CeAc2N3 (Cmc21) by r2SCAN → E_f -1.4 eV per atom
Ba2Au3Zn6 (P-62m) by r2SCAN → E_f -0.4 eV per atom
Ni4CuZn2 (Immm) by r2SCAN → E_f 0.0 eV per atom
zirconium dioxide (ZrO2) (Pbca) by r2SCAN → E_f -3.7 eV per atom; vs lab value: ZrO2 (phase not stated): formation enthalpy = -1101.3 kJ/mol, or -3.8047 eV/atom (298 K)
Fe2SnP (Pmmn) by r2SCAN → E_f -0.2 eV per atom
Mn3Ru4Al (Pmmm) by r2SCAN → E_f -0.3 eV per atom
LiNpO2(AsO4) (P-1) by r2SCAN → E_f -2.3 eV per atom
Cu2MnS3 (Fdd2) by r2SCAN → E_f -0.6 eV per atom
BaAgBiS3 (P21/m) by r2SCAN+rVV10 → E_f -1.1 eV per atom
SrAg3Ge (I4mm) by r2SCAN → E_f -0.2 eV per atom
Ta2FeIr9 (P4/mmm) by r2SCAN → E_f -0.5 eV per atom
BaInBi2 (P4/mmm) by r2SCAN+rVV10 → E_f -0.6 eV per atom
Sr2LaSi4 (Immm) by r2SCAN → E_f -0.6 eV per atom
VNiIr (Cm) by r2SCAN → E_f -0.4 eV per atom
NbNiB (C2/m) by r2SCAN → E_f -0.6 eV per atom
AgAl7 (Fm-3m) by r2SCAN → E_f 0.0 eV per atom
Li3Mg4Cu (P4/mmm) by r2SCAN → E_f -0.1 eV per atom
Ba2SiSe4 (P21/c) by r2SCAN+rVV10 → E_f -1.7 eV per atom
AmPd2 (Fd-3m) by r2SCAN → E_f -0.7 eV per atom
CrMnCoGe (F-43m) by r2SCAN → E_f -0.2 eV per atom
Cs2NaMnF6 (I4/mmm) by r2SCAN+U → E_f -3.0 eV per atom
C3H3IO2 (Cmce) by r2SCAN+rVV10 → E_f -0.4 eV per atom
Ag3SeS (C2/m) by r2SCAN → E_f 0.0 eV per atom
CmZr2F12 (C2/m) by r2SCAN → E_f -3.8 eV per atom
Y6CoCu5 (Immm) by r2SCAN → E_f -0.2 eV per atom
Na2MgUS4 (P2/m) by r2SCAN → E_f -1.7 eV per atom
Zr3Bi (I-4) by r2SCAN → E_f -0.3 eV per atom
YIr2Ga5 (Immm) by r2SCAN → E_f -0.6 eV per atom
CoC34O4 (R-3m) by r2SCAN+rVV10 → E_f 0.2 eV per atom
silver(I) dichromate (Ag2Cr2O7) (C2/m) by r2SCAN → E_f -1.4 eV per atom; vs lab value: Ag2Cr2O7 (P-1): formation enthalpy = -1218 kJ/mol (298 K)
V8Sn (I4/mmm) by r2SCAN → E_f 0.0 eV per atom
V12IrPt3 (Pmmm) by r2SCAN → E_f -0.5 eV per atom